Simulation summary

Within DD-PBE0 on HSE06 geometries, an Ag_Si center in diamond cubic Si (space group Fd-3m, no. 227) (charge -1, spin 1, about C3v symmetry, nucleus: Si with 3 Si at 2.32 Å and 1 Ag at 2.41 Å, 2.41 Å from the atom with the most spin) (remark: the ground state is unsure; rough, as it's sensitive to the k-mesh; the isotropic part lacks core polarization) is found to have a ²⁹Si a_iso of 12.0 MHz and a ²⁹Si anisotropic HFCC A_aniso (A∥ = A_iso + 2A_aniso) of 0.36 MHz.